First-principles data

The reaction GeH4(g) → GeH3* + H* (dissociative adsorption) at facing atoms of two dimer rows (bare Si and bare Si) on clean Si(001)-2×1 (2.36 nm² cell) was studied in transition-state theory on RPBE//r2SCAN+rVV10 (remark: r2SCAN+rVV10 missed its lab check on barriers; a state with two lone dangling bonds may have a lower, spin-polarized form), where its lg(r/s⁻¹) per free surface site, gas → TS, 1 Torr, 600 °C equals 0.7, its lg(r/s⁻¹) per free surface site, gas → TS, 1 Torr, 800 °C equals 1.1 and its lg(r/s⁻¹) per free surface site, gas → TS, 1 Torr, 1000 °C equals 1.4.
Within transition-state theory on rev-vdW-DF2//r2SCAN+rVV10, the etch step (*O)2SiF2 + HF(g) → (*O)SiF3 + *OH (HF breaking the Si-O back bond, with a neighbouring group of the surface as the proton's relay) on amorphous SiO$_2$ (4.1 OH/nm²) (at a site where one Si atom starts bonded to F at 1.58, F at 1.58, O at 1.59, O at 1.61 Å, 1.45 nm² cell) (remark: r2SCAN+rVV10 missed its lab check on barriers; one patch of a glass that a learned potential made; one site of one small amorphous model; the surface is metastable, as it has a lower form) is found to have a log10 of the pseudo-first-order rate constant in s⁻¹ per free site, from the gas at 1 Torr and 25 °C of -26.1, a log10 of the pseudo-first-order rate constant in s⁻¹ per free site, from the gas at 1 Torr and 250 °C of -13.9, a log10 of the pseudo-first-order rate constant in s⁻¹ per free site, from the gas at 1 Torr and 600 °C of -7.4, a lg(k/s⁻¹) at 25 °C, reactant already adsorbed of -24.8, a lg(k/s⁻¹) at 250 °C, reactant already adsorbed of -8.8 and a lg(k/s⁻¹) at 600 °C, reactant already adsorbed of -0.4.